Formula & Theory & Remark & Activation barrier with respect to the separately adsorbed reactants [eV] \\
\hline
*RhCl3 + *H → *RhCl2 + *HCl on Rh(111) & rev-vdW-DF2 & this method missed its lab check; only an estimate, as no saddle converged & 1.29 \\